Compound & Symmetry & System & Method & Result \\
\hline
NbMoVCrC2 & P4mm & - & r2SCAN & lowest optical phonon at the zone centre (negative if imaginary) 166.2 cm⁻¹ \\
HfIrCo4 & F-43m & - & PBEsol & formation energy -0.29 eV per atom \\
Pd4PtAg4 & I4/mmm & -1% uniaxial strain along [001] & PBEsol & lowest optical phonon at the zone centre (negative if imaginary) 106.8 cm⁻¹ \\
AlBN2 & Pmn21 & - & LDA & calculated smallest direct gap 4.554 eV \\